Relaxed structures from a DFT study of Ag on Cd's site in Mg3CdTe4 (P-43m)

They can include metastable forms and reference structures, such as a clean host or a free molecule. Learned potentials proposed many of the starting structures, and made any amorphous part.

A periodic cell (1 Ag, 5 Cd, 18 Mg and 24 Te atoms, charge +3), relaxed in HSE06:
48
Lattice="6.4584 -6.4584 6.4584 6.4584 -6.4584 -6.4584 6.4584 12.9167 0" pbc="T T T"
Te 7.478 -5.436 -4.821
Te 11.288 -1.643 -4.792
Te 8.081 1.635 -4.787
Te 11.933 5.478 -4.827
Mg 9.672 -6.557 -3.195
Mg 6.369 -3.257 -3.18
Mg 9.689 -0.001 -3.221
Mg 13.009 3.247 -3.192
Mg 9.707 6.568 -3.201
Te 11.217 -4.841 -1.677
Te 8.104 -1.7 -1.693
Te 11.275 1.699 -1.697
Te 8.167 4.836 -1.689
Te 1.809 -1.805 -1.645
Te 14.45 -1.59 -1.615
Te 4.926 1.582 -1.605
Te 17.545 1.809 -1.643
Te 14.499 4.873 -1.555
Te 11.333 8.038 -1.542
Mg 15.796 -3.573 -0.368
Mg 3.563 3.556 -0.361
Cd 12.84 -6.381 0.042
Mg 9.674 -3.247 -0.003
Cd 6.584 -0.056 0.033
Cd 12.791 0.04 0.022
Mg 9.701 3.241 -0.006
Cd 6.539 6.363 0.037
Mg 16.04 3.333 0.145
Mg 9.789 9.584 0.127
Cd 12.917 6.45 0.168
Te 11.248 -1.651 1.638
Te 8.127 1.648 1.637
Te 11.274 -8.076 1.686
Te 8.108 -4.808 1.703
Te 4.849 -1.634 1.656
Te 14.509 1.625 1.65
Te 11.264 4.801 1.705
Te 8.099 8.075 1.671
Mg 12.926 -3.186 3.221
Mg 9.689 0 3.213
Mg 6.444 3.18 3.216
Mg 9.724 -6.391 3.267
Mg 6.508 -3.2 3.258
Mg 12.864 3.192 3.259
Mg 9.649 6.392 3.26
Te 8.027 -1.557 4.862
Te 11.348 1.551 4.87
Ag 6.454 -6.454 5.527

A periodic cell (6 Cd, 18 Mg and 24 Te atoms), relaxed in DD-RSH-CAM:
48
Lattice="6.4584 -6.4584 6.4584 6.4584 -6.4584 -6.4584 6.4584 12.9167 0" pbc="T T T"
Te 8.097 -4.819 -4.819
Te 11.277 -1.638 -4.818
Te 8.097 1.639 -4.818
Te 11.277 4.82 -4.819
Mg 9.686 -6.458 -3.229
Mg 6.458 -3.229 -3.23
Mg 9.687 0.001 -3.229
Mg 6.458 3.229 -3.229
Mg 12.916 3.229 -3.23
Mg 9.689 6.459 -3.229
Te 8.098 -8.099 -1.64
Te 4.819 -4.818 -1.639
Te 11.276 -4.819 -1.639
Te 1.64 -1.641 -1.64
Te 8.098 -1.64 -1.64
Te 14.559 -1.64 -1.641
Te 4.817 1.64 -1.639
Te 11.278 1.64 -1.638
Te 8.1 4.818 -1.641
Mg 9.687 -9.688 0.001
Cd 6.459 -6.46 -0.002
Cd 12.916 -6.459 -0.002
Mg 3.229 -3.229 0.001
Mg 9.687 -3.228 0.001
Mg 16.146 -3.23 0.001
Cd 0.001 -0.001 -0.002
Cd 6.458 -0.001 -0.002
Cd 12.919 -0.001 -0.002
Mg 3.229 3.23 0.001
Mg 9.688 3.229 0.001
Cd 6.461 6.457 -0.002
Te 11.276 -8.096 1.64
Te 8.097 -4.819 1.64
Te 4.818 -1.638 1.64
Te 11.277 -1.638 1.64
Te 8.097 1.639 1.64
Te 14.556 1.639 1.64
Te 11.277 4.82 1.64
Te 8.098 8.097 1.64
Mg 9.686 -6.457 3.229
Mg 6.458 -3.229 3.228
Mg 9.688 0.001 3.229
Mg 6.458 3.229 3.23
Mg 12.916 3.229 3.228
Mg 9.689 6.459 3.229
Te 4.819 -4.818 4.82
Te 8.098 -1.64 4.818
Te 11.278 1.64 4.82

The host's own cell (Mg3CdTe4), relaxed in DD-RSH-CAM with the lattice held:
{"group": "P-43m", "cell": {"a": 6.458}, "sites": [["Cd", "1a", 0, 0, 0], ["Mg", "3c", 0, 0.5, 0.5], ["Te", "4e", 0.2537, 0.2537, 0.2537]]}

A periodic cell (1 Ag, 5 Cd, 18 Mg and 24 Te atoms, charge +2, net moment 1 μB), relaxed in DD-RSH-CAM with forces of up to 0.18 eV/Å left:
48
Lattice="6.4584 -6.4584 6.4584 6.4584 -6.4584 -6.4584 6.4584 12.9167 0" pbc="T T T"
Te 11.278 -1.65 -4.812
Te 8.089 1.639 -4.804
Te 7.502 -5.413 -4.704
Te 11.974 5.527 -4.714
Mg 9.69 -0.002 -3.229
Mg 13.037 3.277 -3.152
Mg 9.732 6.597 -3.153
Mg 9.639 -6.574 -3.14
Mg 6.352 -3.283 -3.131
Te 11.221 -4.833 -1.674
Te 8.11 -1.693 -1.693
Te 14.466 -1.608 -1.66
Te 4.908 1.599 -1.653
Te 11.272 1.7 -1.705
Te 17.549 1.79 -1.696
Te 8.168 4.831 -1.689
Te 8.247 11.108 -1.7
Te 14.551 4.816 -1.473
Te 11.279 8.093 -1.465
Mg 15.814 -3.56 -0.373
Mg 3.529 3.523 -0.354
Cd 12.842 -6.418 0.025
Mg 9.668 -3.249 -0.001
Cd 6.543 -0.047 0.005
Cd 12.827 0.033 -0.009
Mg 9.706 3.243 -0.005
Cd 6.531 6.399 0.014
Mg 3.262 -3.25 0.141
Cd 12.916 6.455 0.142
Mg 16.104 3.251 0.157
Te 11.257 -1.649 1.618
Te 8.118 1.645 1.619
Te 11.306 -8.101 1.69
Te 8.111 -4.802 1.702
Te 4.831 -1.592 1.669
Te 14.527 1.576 1.651
Te 11.263 4.793 1.698
Te 8.064 8.094 1.67
Mg 9.712 -6.439 3.241
Mg 6.465 -3.203 3.233
Mg 12.932 -3.178 3.206
Mg 9.687 -0.004 3.186
Mg 6.438 3.174 3.201
Mg 12.908 3.186 3.224
Mg 9.65 6.427 3.223
Te 8.041 -1.57 4.824
Te 11.331 1.561 4.824
Ag 12.907 6.451 5.586

A periodic cell (1 Ag, 5 Cd, 18 Mg and 24 Te atoms, net moment 1 μB), relaxed in DD-RSH-CAM:
48
Lattice="6.4584 -6.4584 6.4584 6.4584 -6.4584 -6.4584 6.4584 12.9167 0" pbc="T T T"
Te 8.102 -4.802 -4.947
Te 11.241 4.793 -4.947
Te 11.303 -1.614 -4.824
Te 8.05 1.597 -4.827
Mg 9.652 -6.471 -3.32
Mg 6.454 -3.254 -3.309
Mg 12.897 3.238 -3.314
Mg 9.698 6.454 -3.315
Mg 9.676 -0.008 -3.235
Te 11.226 -4.846 -1.677
Te 8.088 -1.682 -1.67
Te 11.267 1.663 -1.671
Te 8.128 4.825 -1.675
Te 14.513 4.836 -1.697
Te 11.304 8.056 -1.693
Te 14.511 -1.661 -1.631
Te 4.845 1.639 -1.628
Te 17.689 1.666 -1.523
Te 8.128 11.232 -1.533
Cd 12.857 -6.477 -0.019
Mg 3.299 -3.3 0.004
Mg 9.658 -3.267 0.003
Mg 16.083 -3.296 -0.023
Cd 6.474 -0.034 -0.013
Cd 12.88 0.01 -0.016
Mg 9.696 3.246 0.004
Mg 3.274 3.277 -0.022
Mg 16.054 3.283 0.016
Cd 12.907 6.445 0.001
Cd 6.502 6.454 -0.015
Te 4.853 -1.681 1.649
Te 11.26 -1.654 1.617
Te 8.094 1.636 1.618
Te 14.498 1.657 1.646
Te 11.221 -8.083 1.654
Te 8.075 -4.849 1.671
Te 11.281 4.827 1.673
Te 8.138 8.068 1.655
Mg 12.916 -3.226 3.219
Mg 9.68 -0.007 3.207
Mg 6.437 3.207 3.218
Mg 9.661 -6.462 3.304
Mg 6.458 -3.264 3.297
Mg 12.905 3.243 3.298
Mg 9.696 6.44 3.304
Te 8.092 -1.619 4.823
Te 11.269 1.6 4.827
Ag 12.911 6.444 6.422

A periodic cell (1 Ag, 5 Cd, 18 Mg and 24 Te atoms, charge -1), relaxed in DD-RSH-CAM:
48
Lattice="6.4584 -6.4584 6.4584 6.4584 -6.4584 -6.4584 6.4584 12.9167 0" pbc="T T T"
Ag 12.92 6.451 -6.451
Te 8.088 -4.82 -4.818
Te 11.28 -1.629 -4.826
Te 8.091 1.631 -4.823
Te 11.281 4.82 -4.818
Mg 9.656 -6.431 -3.247
Mg 6.48 -3.249 -3.246
Mg 12.911 -3.223 -3.226
Mg 9.688 0.002 -3.225
Mg 6.457 3.224 -3.225
Mg 12.893 3.253 -3.246
Mg 9.716 6.435 -3.248
Te 8.097 -8.098 -1.633
Te 4.82 -4.819 -1.633
Te 11.283 -4.822 -1.631
Te 8.092 -1.628 -1.629
Te 14.563 -1.643 -1.644
Te 4.807 1.643 -1.643
Te 11.283 1.631 -1.627
Te 8.089 4.823 -1.635
Mg 9.712 -9.712 -0.03
Cd 6.458 -6.459 -0.006
Cd 12.915 -6.478 -0.001
Mg 3.204 -3.205 -0.032
Mg 9.682 -3.233 0.002
Mg 16.169 -3.206 0.033
Cd 6.434 0.002 -0.002
Cd 12.94 -0.002 -0.001
Mg 3.199 3.206 0.032
Mg 9.69 3.236 0.001
Cd 6.459 6.477 -0.003
Te 11.277 -8.099 1.638
Te 8.093 -4.816 1.64
Te 4.809 -1.63 1.637
Te 11.281 -1.636 1.635
Te 8.088 1.639 1.633
Te 14.56 1.633 1.638
Te 11.275 4.821 1.64
Te 8.093 8.101 1.637
Mg 9.658 -6.494 3.243
Mg 6.415 -3.248 3.244
Mg 9.683 0.001 3.231
Mg 12.947 3.248 3.241
Mg 9.71 6.498 3.246
Te 4.83 -4.829 4.828
Te 8.097 -1.644 4.812
Te 11.271 1.643 4.813
Te 14.544 4.824 4.821

A periodic cell (1 Ag, 5 Cd, 18 Mg and 24 Te atoms, net moment 1 μB), relaxed in DD-RSH-CAM:
48
Lattice="6.4584 -6.4584 6.4584 6.4584 -6.4584 -6.4584 6.4584 12.9167 0" pbc="T T T"
Te 11.227 4.854 -4.952
Te 8.109 -4.785 -4.875
Te 11.303 -1.604 -4.822
Te 8.078 1.632 -4.82
Mg 9.674 -6.432 -3.283
Mg 6.49 -3.226 -3.266
Mg 12.934 3.281 -3.321
Mg 9.687 6.508 -3.282
Mg 9.686 0.008 -3.229
Te 8.086 -8.073 -1.677
Te 4.86 -4.835 -1.67
Te 11.284 1.701 -1.694
Te 8.13 4.838 -1.673
Te 11.254 -4.825 -1.64
Te 8.103 -1.638 -1.633
Te 14.502 -1.65 -1.644
Te 4.841 1.637 -1.616
Te 8.108 11.23 -1.559
Te 17.671 1.606 -1.512
Mg 16.09 -3.273 -0.053
Cd 6.462 -6.463 0.005
Cd 12.887 -6.461 -0.002
Mg 3.289 -3.264 -0.005
Mg 9.667 -3.244 0.02
Ag 0.055 0.011 -0.003
Cd 6.458 -0.03 0.024
Cd 12.883 0.03 -0.031
Mg 9.694 3.246 -0.002
Mg 3.263 3.256 0.01
Mg 16.085 3.284 0.037
Cd 6.496 6.462 -0.01
Te 11.275 -1.632 1.623
Te 8.099 1.643 1.628
Te 14.498 1.664 1.635
Te 8.139 8.086 1.646
Te 11.258 -8.078 1.661
Te 8.09 -4.847 1.679
Te 4.846 -1.687 1.689
Te 11.282 4.825 1.657
Mg 12.912 -3.222 3.23
Mg 9.677 -0.01 3.218
Mg 6.431 3.212 3.214
Mg 9.667 -6.481 3.307
Mg 6.471 -3.286 3.319
Mg 12.912 3.249 3.284
Mg 9.681 6.425 3.271
Te 8.098 -1.63 4.839
Te 11.274 1.609 4.822

A periodic cell (1 Ag, 5 Cd, 18 Mg and 24 Te atoms, charge +1, net moment 2 μB), relaxed in DD-RSH-CAM with forces of up to 0.13 eV/Å left:
48
Lattice="6.4584 -6.4584 6.4584 6.4584 -6.4584 -6.4584 6.4584 12.9167 0" pbc="T T T"
Te 8.091 -4.864 -4.874
Te 11.269 4.879 -4.875
Te 11.267 -1.654 -4.821
Te 8.1 1.656 -4.822
Mg 6.405 -3.23 -3.261
Mg 12.962 3.237 -3.266
Mg 9.714 -6.524 -3.244
Mg 9.685 0.003 -3.237
Mg 9.651 6.526 -3.239
Te 4.85 -4.85 -1.651
Te 11.236 -4.824 -1.664
Te 8.103 -1.684 -1.68
Te 11.271 1.687 -1.682
Te 8.132 4.821 -1.662
Te 14.524 4.847 -1.653
Te 14.504 -1.63 -1.633
Te 4.868 1.627 -1.628
Te 1.717 -1.662 -1.535
Te 17.657 1.663 -1.523
Mg 16.107 -3.245 -0.067
Mg 3.264 3.247 -0.069
Cd 12.898 -6.432 -0.014
Mg 3.308 -3.301 0.035
Mg 9.672 -3.246 0.017
Cd 6.492 -0.036 -0.001
Cd 12.881 0.031 -0.005
Mg 9.7 3.246 0.017
Mg 16.061 3.304 0.045
Cd 6.477 6.43 -0.01
Cd 12.916 6.456 0.033
Te 11.257 -8.061 1.641
Te 11.269 -1.631 1.626
Te 8.102 1.633 1.627
Te 8.116 8.067 1.642
Te 8.09 -4.835 1.675
Te 4.867 -1.687 1.659
Te 14.499 1.684 1.657
Te 11.282 4.836 1.676
Mg 12.916 -3.21 3.221
Mg 9.687 0.003 3.221
Mg 6.45 3.21 3.22
Mg 9.699 -6.436 3.272
Mg 6.481 -3.262 3.297
Mg 12.893 3.261 3.297
Mg 9.675 6.437 3.272
Te 8.09 -1.616 4.833
Te 11.285 1.617 4.839
Ag 12.921 6.451 6.308

A periodic cell (1 Ag, 5 Cd, 18 Mg and 24 Te atoms, charge +3), relaxed in DD-RSH-CAM with forces of up to 0.14 eV/Å left:
48
Lattice="6.4584 -6.4584 6.4584 6.4584 -6.4584 -6.4584 6.4584 12.9167 0" pbc="T T T"
Te 7.477 -5.438 -4.808
Te 11.282 -1.648 -4.791
Te 8.087 1.64 -4.787
Te 11.935 5.48 -4.814
Mg 9.672 -6.554 -3.193
Mg 6.371 -3.259 -3.176
Mg 9.689 -0.001 -3.223
Mg 13.007 3.247 -3.19
Mg 9.707 6.566 -3.199
Te 11.214 -4.836 -1.681
Te 1.823 -1.82 -1.657
Te 8.109 -1.704 -1.697
Te 11.27 1.702 -1.702
Te 17.528 1.825 -1.657
Te 8.17 4.832 -1.692
Te 14.451 -1.597 -1.62
Te 4.925 1.589 -1.61
Te 14.505 4.867 -1.559
Te 11.327 8.043 -1.544
Mg 15.797 -3.571 -0.367
Mg 3.562 3.555 -0.361
Cd 12.839 -6.383 0.042
Mg 9.674 -3.247 -0.002
Cd 6.584 -0.056 0.033
Cd 12.792 0.04 0.022
Mg 9.701 3.241 -0.006
Cd 6.54 6.364 0.038
Mg 16.04 3.332 0.148
Mg 9.789 9.584 0.129
Cd 12.917 6.45 0.167
Te 11.245 -1.656 1.642
Te 8.13 1.652 1.641
Te 11.269 -8.083 1.694
Te 8.111 -4.805 1.709
Te 4.843 -1.639 1.663
Te 14.515 1.63 1.658
Te 11.26 4.797 1.71
Te 8.104 8.082 1.679
Mg 12.928 -3.186 3.218
Mg 9.689 -0.001 3.21
Mg 6.442 3.18 3.214
Mg 9.726 -6.389 3.268
Mg 6.51 -3.198 3.258
Mg 12.862 3.19 3.26
Mg 9.646 6.389 3.259
Te 8.034 -1.56 4.858
Te 11.341 1.553 4.866
Ag 6.454 -6.452 5.509

A periodic cell (1 Ag, 5 Cd, 18 Mg and 24 Te atoms, charge +3), relaxed in DD-RSH-CAM with forces of up to 0.14 eV/Å left:
48
Lattice="6.4584 -6.4584 6.4584 6.4584 -6.4584 -6.4584 6.4584 12.9167 0" pbc="T T T"
Te 7.497 -5.434 -4.819
Te 11.295 -1.636 -4.78
Te 8.073 1.624 -4.774
Te 11.948 5.504 -4.838
Mg 9.639 -6.552 -3.174
Mg 6.386 -3.288 -3.167
Mg 9.689 -0.003 -3.213
Mg 12.999 3.28 -3.18
Mg 9.739 6.564 -3.183
Te 1.868 -1.862 -1.758
Te 17.485 1.85 -1.75
Te 11.205 -4.838 -1.675
Te 8.11 -1.707 -1.694
Te 11.27 1.708 -1.701
Te 8.18 4.833 -1.69
Te 14.442 -1.608 -1.605
Te 4.938 1.605 -1.595
Te 4.852 -4.849 -1.525
Te 14.528 4.839 -1.531
Mg 15.79 -3.58 -0.349
Mg 3.561 3.558 -0.339
Cd 12.817 -6.389 0.047
Mg 9.674 -3.245 -0.002
Cd 6.59 -0.059 0.029
Cd 12.783 0.045 0.017
Mg 9.701 3.24 -0.006
Cd 6.556 6.369 0.036
Cd 12.919 6.45 0.133
Mg 3.347 -3.328 0.162
Mg 16.027 3.321 0.171
Te 11.243 -1.656 1.647
Te 8.131 1.654 1.647
Te 11.272 -8.103 1.717
Te 8.107 -4.807 1.696
Te 4.848 -1.619 1.691
Te 14.515 1.61 1.684
Te 11.261 4.803 1.695
Te 8.088 8.097 1.691
Mg 9.767 -6.338 3.244
Mg 6.549 -3.166 3.24
Mg 12.935 -3.179 3.222
Mg 9.685 -0.003 3.21
Mg 12.81 3.15 3.234
Mg 6.436 3.174 3.221
Mg 9.601 6.351 3.23
Te 8.038 -1.551 4.876
Te 11.328 1.54 4.88
Ag 6.458 -6.455 5.488

A periodic cell (1 Ag, 5 Cd, 18 Mg and 24 Te atoms, charge +2, net moment 3 μB), relaxed in DD-RSH-CAM:
48
Lattice="6.4584 -6.4584 6.4584 6.4584 -6.4584 -6.4584 6.4584 12.9167 0" pbc="T T T"
Te 8.113 -4.829 -4.857
Te 11.258 4.828 -4.856
Te 11.276 -1.655 -4.825
Te 8.096 1.651 -4.824
Mg 9.688 0 -3.255
Mg 9.727 -6.521 -3.218
Mg 6.405 -3.209 -3.233
Mg 12.967 3.207 -3.234
Mg 9.645 6.522 -3.217
Te 11.249 -4.814 -1.665
Te 8.114 -1.672 -1.685
Te 11.267 1.667 -1.684
Te 8.125 4.807 -1.668
Te 14.554 4.815 -1.653
Te 4.821 -4.818 -1.648
Te 1.65 -1.631 -1.623
Te 14.503 -1.63 -1.635
Te 4.874 1.623 -1.63
Te 17.717 1.632 -1.626
Mg 16.09 -3.267 -0.082
Mg 3.284 3.263 -0.085
Cd 12.905 -6.422 -0.018
Mg 9.695 -3.22 -0.004
Cd 6.502 -0.037 -0.012
Cd 12.877 0.025 -0.012
Mg 9.681 3.214 -0.007
Cd 6.477 6.415 -0.017
Cd 12.918 6.455 0
Mg 3.276 -3.272 0.053
Mg 16.1 3.271 0.054
Te 11.262 -8.068 1.641
Te 8.098 -4.824 1.615
Te 11.276 -1.626 1.627
Te 8.1 1.623 1.628
Te 11.273 4.821 1.613
Te 8.111 8.071 1.639
Te 4.856 -1.678 1.658
Te 14.515 1.677 1.657
Mg 9.715 -6.372 3.213
Mg 6.551 -3.226 3.233
Mg 12.914 -3.211 3.205
Mg 9.689 -0.001 3.214
Mg 6.455 3.206 3.205
Mg 12.819 3.222 3.233
Mg 9.659 6.371 3.211
Te 8.094 -1.609 4.837
Te 11.283 1.604 4.842
Ag 6.457 -6.458 6.455

A periodic cell (6 Cd, 18 Mg and 24 Te atoms), relaxed in HSE06:
48
Lattice="6.4584 -6.4584 6.4584 6.4584 -6.4584 -6.4584 6.4584 12.9167 0" pbc="T T T"
Cd 12.902 6.449 -6.439
Te 8.084 -4.825 -4.81
Te 11.266 -1.637 -4.819
Te 8.084 1.632 -4.81
Te 11.265 4.816 -4.815
Mg 9.675 -6.457 -3.21
Mg 6.462 -3.231 -3.203
Mg 12.889 -3.237 -3.226
Mg 9.686 0.001 -3.22
Mg 6.461 3.236 -3.218
Mg 12.904 3.238 -3.222
Mg 9.696 6.458 -3.216
Te 4.829 -4.828 -1.608
Te 11.27 -4.831 -1.61
Te 8.095 -1.633 -1.615
Te 14.53 -1.643 -1.629
Te 4.824 1.64 -1.622
Te 11.277 1.635 -1.624
Te 17.724 1.628 -1.613
Te 8.094 4.827 -1.621
Te 14.541 4.824 -1.614
Te 8.084 11.277 -1.613
Cd 12.899 -6.473 0.029
Mg 9.679 -3.234 0.026
Mg 16.118 -3.247 -0.012
Cd 6.45 -0.002 0.009
Cd 12.908 -0.001 0.007
Mg 3.213 3.226 0.004
Mg 9.686 3.232 0.013
Mg 16.133 3.227 0.019
Cd 6.452 6.451 0.013
Cd 12.913 6.452 0.037
Mg 9.684 9.684 0.016
Te 4.814 -1.628 1.647
Te 11.278 -1.633 1.649
Te 8.083 1.635 1.645
Te 8.082 8.091 1.648
Te 11.271 -8.103 1.663
Te 8.085 -4.825 1.666
Te 14.542 1.627 1.651
Te 11.274 4.82 1.661
Mg 6.434 -3.228 3.248
Mg 9.672 -0.006 3.237
Mg 9.671 6.457 3.247
Mg 9.685 -6.461 3.258
Mg 12.912 3.221 3.251
Te 8.074 -1.634 4.837
Te 11.273 1.624 4.837

A periodic cell (1 Ag, 5 Cd, 18 Mg and 24 Te atoms, charge +2, net moment 1 μB), relaxed in HSE06:
48
Lattice="6.4584 -6.4584 6.4584 6.4584 -6.4584 -6.4584 6.4584 12.9167 0" pbc="T T T"
Te 11.216 -1.701 -4.859
Te 8.076 1.614 -4.793
Te 12.292 5.84 -4.722
Te 7.787 -5.134 -4.593
Mg 9.715 -0.001 -3.237
Mg 13.142 3.271 -3.16
Mg 9.726 -6.534 -3.057
Mg 9.726 6.692 -3.147
Mg 6.404 -3.194 -3.046
Te 14.454 -1.613 -1.695
Te 4.89 1.594 -1.657
Te 11.302 1.735 -1.745
Te 17.528 1.743 -1.692
Te 8.194 4.845 -1.726
Te 8.213 11.076 -1.699
Te 11.288 -4.809 -1.596
Te 8.143 -1.617 -1.615
Te 8.121 -8.08 -1.449
Te 4.851 -4.797 -1.441
Mg 15.716 -3.65 -0.444
Mg 3.346 3.352 -0.278
Cd 12.801 0.004 -0.067
Mg 9.662 -3.255 0.032
Cd 6.493 -0.022 0.036
Mg 9.705 3.239 -0.026
Cd 6.463 6.334 -0.045
Cd 12.851 -6.474 0.066
Mg 3.24 -3.242 0.16
Mg 16.122 3.227 0.166
Cd 12.913 6.445 0.159
Te 11.268 -1.644 1.61
Te 14.504 1.539 1.598
Te 8.107 1.654 1.609
Te 8.007 8.046 1.595
Te 11.299 -8.122 1.72
Te 8.095 -4.817 1.716
Te 4.817 -1.591 1.688
Te 11.255 4.785 1.685
Mg 6.424 -3.233 3.245
Mg 12.925 -3.182 3.206
Mg 9.66 -0.031 3.166
Mg 6.414 3.182 3.173
Mg 12.91 3.154 3.19
Mg 9.622 6.441 3.18
Mg 9.689 -6.463 3.256
Te 8.014 -1.588 4.815
Te 11.306 1.541 4.792
Ag 12.74 6.275 5.487

A periodic cell (1 Ag, 5 Cd, 18 Mg and 24 Te atoms, charge +2, net moment 1 μB), relaxed in DD-RSH-CAM:
48
Lattice="6.4584 -6.4584 6.4584 6.4584 -6.4584 -6.4584 6.4584 12.9167 0" pbc="T T T"
Te 11.199 -1.714 -4.861
Te 8.083 1.621 -4.788
Te 12.31 5.855 -4.725
Te 7.798 -5.121 -4.566
Mg 9.72 -0.001 -3.239
Mg 13.14 3.277 -3.162
Mg 9.736 6.688 -3.146
Mg 9.732 -6.541 -3.046
Mg 6.4 -3.186 -3.032
Te 14.456 -1.617 -1.705
Te 4.88 1.605 -1.662
Te 11.299 1.743 -1.749
Te 17.519 1.749 -1.704
Te 8.202 4.842 -1.727
Te 8.219 11.069 -1.708
Te 11.286 -4.805 -1.597
Te 8.151 -1.617 -1.615
Te 8.124 -8.087 -1.448
Te 4.847 -4.794 -1.439
Mg 15.713 -3.652 -0.451
Mg 3.318 3.326 -0.264
Cd 12.804 0.005 -0.069
Mg 9.662 -3.256 0.034
Cd 6.489 -0.014 0.03
Mg 9.706 3.239 -0.024
Cd 6.455 6.33 -0.045
Cd 12.858 -6.476 0.065
Mg 16.125 3.219 0.169
Cd 12.916 6.445 0.163
Mg 9.688 9.673 0.163
Te 11.266 -1.647 1.612
Te 14.513 1.537 1.605
Te 8.111 1.659 1.615
Te 8.001 8.049 1.601
Te 11.302 -8.129 1.723
Te 8.1 -4.811 1.723
Te 4.808 -1.59 1.685
Te 11.253 4.779 1.695
Mg 6.42 -3.227 3.239
Mg 12.927 -3.178 3.207
Mg 9.661 -0.034 3.164
Mg 12.913 3.149 3.189
Mg 6.406 3.184 3.169
Mg 9.619 6.443 3.177
Mg 9.694 -6.466 3.253
Te 8.02 -1.598 4.81
Te 11.302 1.545 4.785
Ag 12.745 6.282 5.455
